First-principles data

Q: What does ωB97M-V/SMD//B3LYP-D4 give for the second transition state in the aqueous oxidation of the Si-P bond of Si(OH)3-PH2 (a cluster model of phosphorus-doped silicon) by HO2⁻ (3 further explicit waters, etchant at 1 mol/L, multistep oxidation; at this point: Si-P breaks)?
A: The Si-P WBO (bond to leaving group) is 0.29, the q_IAO(central Si) is 1.83 e and the net atomic charge of the leaving P from IAO population analysis is -0.63 e.